Calculated properties

C14H10IN in Cc
functional: hybrid DFT (HSE06)
theoretical direct band gap: 4.22 eV
theoretical E_g^SOC: 4.12 eV
theoretical spin-orbit-corrected direct band-gap energy: 4.20 eV

EuSc(BO3)2 in R-3
functional: hybrid DFT (HSE06)
theoretical direct band gap: 3.03 eV

Rb2KCl3 in Immm
functional: hybrid DFT (HSE06)
theoretical direct band gap: 6.40 eV
theoretical E_g^SOC: 6.36 eV

Ga4GeSb2Se in I-42m
functional: hybrid DFT (HSE06)
theoretical direct band gap: 0.72 eV
theoretical E_g^SOC: 0.52 eV
theoretical spin-orbit-corrected direct band-gap energy: 0.52 eV

Ti2O3F in Pnnm
functional: hybrid DFT (HSE06)
theoretical direct band gap: 1.48 eV

Li4VTe3O12 in P2
functional: hybrid DFT (HSE06)
theoretical direct band gap: 2.42 eV
theoretical E_g^SOC: 2.35 eV

KBBr4 in Pmn2_1
functional: hybrid DFT (HSE06)
theoretical direct band gap: 5.99 eV
theoretical E_g^SOC: 5.88 eV

Ba3YSb3 in C2/c
functional: hybrid DFT (HSE06)
theoretical direct band gap: 0.96 eV
theoretical E_g^SOC: 0.68 eV
theoretical spin-orbit-corrected direct band-gap energy: 0.90 eV

SrTaF6 in R-3m
functional: hybrid DFT (HSE06)
theoretical direct band gap: 2.39 eV

LiCmPo2 in R-3m
functional: hybrid DFT (HSE06)
theoretical direct band gap: 1.61 eV

CmOBr in P4/nmm
functional: r²SCAN+rVV10
theoretical direct band gap: 3.90 eV

RbH4Cl in Pmmn
functional: hybrid DFT (HSE06)
theoretical direct band gap: 6.58 eV
theoretical E_g^SOC: 6.52 eV

C23H13NO2 in P2_1/m
functional: hybrid DFT (HSE06)
theoretical direct band gap: 2.37 eV
theoretical E_g^SOC: 2.33 eV

Ba3W2O9 in R-3c
functional: GW (G0W0@r²SCAN)
theoretical direct band gap: 5.69 eV
Z factor at the valence band edge: 0.76
quasiparticle residue at the bottom of the conduction band: 0.81
theoretical E_g^SOC: 5.59 eV
theoretical spin-orbit-corrected direct band-gap energy: 5.63 eV

Ba2HfTaS6 in R-3m
functional: hybrid DFT (HSE06)
theoretical direct band gap: 0.50 eV
theoretical E_g^SOC: 0.14 eV
theoretical spin-orbit-corrected direct band-gap energy: 0.50 eV

Cs2KFeCl6 in Fm-3m
functional: hybrid DFT (HSE06)
theoretical direct band gap: 3.34 eV

Ca2MnSbO6 in P-1
functional: hybrid DFT (HSE06)
theoretical direct band gap: 2.48 eV
theoretical E_g^SOC: 2.38 eV

SrCuAs in I41md
functional: DFT (r2SCAN)
theoretical direct band gap: 0.35 eV

C26H40O2 in P-1
functional: hybrid DFT (HSE06)
theoretical direct band gap: 3.81 eV
theoretical E_g^SOC: 3.81 eV

TlAgSnF6 in P312
functional: DFT (r2SCAN)
theoretical direct band gap: 3.26 eV
theoretical E_g^SOC: 3.09 eV

Nd3ReO7 in Cmcm
functional: hybrid DFT (HSE06)
remark: 4f levels left out
theoretical direct band gap: 1.66 eV

K2CaSnSe4 in I-42m
functional: r²SCAN+rVV10
theoretical direct band gap: 2.47 eV
theoretical E_g^SOC: 2.33 eV

GaCr2V2S8 in Imm2
functional: hybrid DFT (HSE06)
theoretical direct band gap: 1.29 eV

C4H9N3O6 in P1
functional: r²SCAN+rVV10
theoretical direct band gap: 4.09 eV

Cu2Mn3Ti(PO4)6 in P1
functional: hybrid DFT (HSE06)
theoretical direct band gap: 2.20 eV

RbKTeSe4 in Cm
functional: hybrid DFT (HSE06)
theoretical direct band gap: 1.72 eV
theoretical E_g^SOC: 1.53 eV
theoretical spin-orbit-corrected direct band-gap energy: 1.69 eV

Bi2MnFeO6 in P1
functional: hybrid DFT (HSE06)
theoretical direct band gap: 2.86 eV
theoretical E_g^SOC: 2.70 eV

C14H19NO4S in P21
functional: hybrid DFT (HSE06)
theoretical direct band gap: 4.91 eV
theoretical E_g^SOC: 4.88 eV

CsLiSbCl6 in P312
functional: hybrid DFT (HSE06)
theoretical direct band gap: 1.01 eV
theoretical E_g^SOC: 0.91 eV

CsRb2IrH6 in Fm-3m
functional: hybrid DFT (HSE06)
theoretical direct band gap: 4.61 eV
theoretical E_g^SOC: 4.18 eV
theoretical spin-orbit-corrected direct band-gap energy: 4.21 eV

CsRbTlBi in Imm2
functional: hybrid DFT (HSE06)
theoretical direct band gap: 0.87 eV
theoretical E_g^SOC: 0.00 eV

C32H32CuN2O10 in P-1
functional: r²SCAN+rVV10
theoretical direct band gap: 1.52 eV